orthorhombic Mg2YNi [Cmcm, orthorhombic] by DFT-r2SCAN -> unit cell dimension a 4.043 Å, unit-cell parameter b 9.948 Å, c-axis lattice parameter 8.217 Å, mass density 3.944 g/cm3, average distance from each atom to its closest neighbor 2.744 Å, separation of the closest pair of atoms 2.704 Å
orthorhombic Ca2RuIrSn4 [Amm2, orthorhombic], Sr_Ca (next to 3 Ir and 10 Sn), 1 in 8 by PET-MAD-S 1.6 (machine-learned potential) -> substitution energy E_sub 0.16 eV
Y5InTe4 [I4/m] by DFT-PBEsol -> lowest zone-center optical phonon frequency (negative if imaginary) 49.49 cm^-1
monoclinic KNaZn3O4 [Cm, monoclinic], neutral Na_Zn (site 2 of 3), 27-atom cell by DFT-PBEsol (remark: doubtful: the moment doesn't fit the electron count, so bands are partly filled on this k-mesh) -> calculated largest spacing between adjacent energy levels near the Fermi level 1.474 eV, calculated electronic gap between occupied and empty levels 0.000 eV
rhombohedral Ba3Cr2S6 [R-3c, rhombohedral], As_S, 1 in 24 by DFT-PBEsol (remark: not the ground state) -> net μ_spin per cell 23 μ_B, largest on-site spin moment 2.787 μ_B
orthorhombic ScNbB3 [Cmcm, orthorhombic], neutral B_i, 50-atom cell, from the pure elements by DFT-PBEsol -> ΔE_f 2.37 eV
monoclinic Ti4Mo [P21/m, monoclinic], (001) face, 8.0 Å film by DFT-r2SCAN -> average distance from each atom to its closest neighbor 2.634 Å, slab thickness d between the centres of the outermost atoms 6.153 Å, separation of the closest pair of atoms 2.597 Å
SnZn2HgS4 [P-42m] by r2SCAN+rVV10 (remark: doubtful: it includes the strain energy of another functional's geometry) -> mixing energy relative to SnHg3S4 and SnZn3S4 in the P-43m structure -9.624 meV atom⁻¹
rhombohedral YZnPS [R-3m, rhombohedral], atomically thin sheet, 1 layer by PET-OMAD-S (machine-learned potential) (remark: doubtful: it includes the strain energy of another functional's geometry) -> ΔE_f -1.19 eV per atom
tetragonal SrIr2As2 [I4/mmm, tetragonal] by r2SCAN+SOC (remark: doubtful: it includes the strain energy of another functional's geometry) -> ΔE_f -0.68 eV per atom
trigonal La3RhPt2In3 [P31m, trigonal], Pb_In, 1 in 9 by r2SCAN+SOC -> density of states N(E) averaged over approximately E_F ± 0.4 eV 0.637 states/eV per atom
tetragonal Nb5VW4 [P4/mmm, tetragonal] by SevenNet-0 (machine-learned potential) -> bulk elastic modulus 234 GPa
monoclinic Ba2Mg2ScBi4 [C2/m, monoclinic], (001) face, 21.6 Å film by mBEEF (remark: doubtful: it includes the strain energy of another functional's geometry) -> E_surf 0.41 J m-2
tetragonal RuIr2NiAl4 [P4mm, tetragonal] by SOGGA -> density of states N(E) averaged over approximately E_F ± 0.2 eV 0.225 states/eV per atom
hexagonal WMoSe4 [P-6m2, hexagonal], neutral Mo_i, 24-atom cell, from the pure elements by rVV10 -> ΔE_f 4.14 eV
orthorhombic Sc7Ge2Te2 [Imm2, orthorhombic], (010) face, 20.6 Å film by BEEF-vdW -> vacuum work function 3.90 eV
Mg2Zn3Al2, film, in (010) orientation,, about 10 Å thick (on the ordered crystal's own axes), with Cd for the outermost Mg by BEEF-vdW -> vacuum work function 4.54 eV
trigonal GeSb4S7 [P-3m1, trigonal], Cu_Ge, 1 in 4 by r2SCAN+rVV10 -> unit cell dimension a 3.865 Å, c-axis lattice parameter 21.50 Å, doped-site bond distance d_avg, averaged over the 6 nearest neighbours 2.583 Å, atomic volume change ΔΩ/Ω_0 -1.214 %
Mo2RuCu [P4mm], Pb substituting for Mo (next to 2 Cu, 8 Mo and 4 Ru), 1 in 16 by DFT-HSE06 -> density of states N(E) averaged over approximately E_F ± 0.4 eV 0.649 states/eV per atom
tetragonal Ta4Nb5Rh [P4/mmm, tetragonal] by DFT-r2SCAN -> density of states N(E) averaged over approximately E_F ± 0.2 eV 1.051 states/eV per atom
rhombohedral Mg2AlBiO6 [R3, rhombohedral] by DFT-r2SCAN -> calculated largest spacing between adjacent energy levels near the Fermi level 3.714 eV, calculated electronic gap between occupied and empty levels 2.132 eV
Sn5Ge3Si4 [Pm], Ga substituting for Si (next to 2 Ge and 2 Si), 1 in 8 by PET-OMat-S (machine-learned potential) -> substitution energy E_sub -0.29 eV
Ru5NiAl6 [P4/mmm], Pd substituting for Ru (site 2 of 3), 1 in 20 by r2SCAN+rVV10+SOC -> density of states N(E) averaged over approximately E_F ± 0.4 eV 0.570 states/eV per atom
Mg2Ni3Si [R-3m], neutral N interstitial, 24-atom cell by DFT-r2SCAN -> density of states N(E) averaged over approximately E_F ± 0.4 eV 0.433 states/eV per atom
tetragonal PdAu9Ag2 [P4/mmm, tetragonal] by DFT-r2SCAN -> density of states N(E) averaged over approximately E_F ± 0.4 eV 0.276 states/eV per atom
rhombohedral ScZr4Se8 [R-3m, rhombohedral], neutral Sc_i, 26-atom cell, from the pure elements by DFT (LDA) (remark: doubtful: it includes the strain energy of another functional's geometry) -> ΔE_f -2.18 eV
tetragonal IrCo [I41/amd, tetragonal] by PET-OMat-S (machine-learned potential) -> lowest zone-center optical phonon frequency (negative if imaginary) 138.3 cm^-1
tetragonal Ag3Sn [I4/mmm, tetragonal], neutral V_Sn, 32-atom cell, Ag-rich by DFT-PBEsol -> ΔE_f 0.89 eV
Ba2Cu2O3, film, in (100) orientation,, about 13 Å thick (on the ordered crystal's own axes) by HISS -> ionization energy 4.95 eV
monoclinic Rb2Po3 [Cc, monoclinic], neutral V_Rb (site 1 of 2), 30-atom cell, Rb-rich by DFT-HSE06 (remark: doubtful: it includes the strain energy of another functional's geometry) -> ΔE_f 2.60 eV
VWC2 [Imm2] by PET-OMat-S (machine-learned potential) -> mixing energy relative to VC and WC in the P-6m2 structure -14.35 meV atom⁻¹
hexagonal SrPd2In [P63/mmc, hexagonal], (10-10) face, 4.0 Å film by MS1 (remark: doubtful) -> vacuum work function 2.81 eV